diffusion of In along the (10-12)[1-210] symmetric tilt GB in hcp Ru by RPBE (remark: the same calculation in r2SCAN missed its lab check) → E(substitutional In) − E(most stable In state there) 0.00 eV, energy of the In_Ru–V_Ru pair relative to the most stable In state there 0.90 eV